Calculated properties

crystal  symmetry  theory  bulk modulus [GPa]
Hf3Ta5N8  Amm2  GGA-PBEsol  328
MgZrTe2  P63/mmc  PET-OMat-S (machine-learned potential)  60
Ag<sub>3</sub>Co<sub>5</sub>  Pmm2, No. 25  EAM (force field)  153
F<sub>6</sub>HgP<sub>6</sub>Zn<sub>2</sub>  C2/m, No. 12  rVV10  47